First-principles data

[PBEsol] PdNiSi2 in Pmn21, #31: density of electronic states g(E) within roughly 0.2 eV on either side of the Fermi level = 0.248 states/eV per atom, Voigt–Reuss–Hill shear modulus = 72.79 GPa, Young's modulus E in the Hill approximation = 191.9 GPa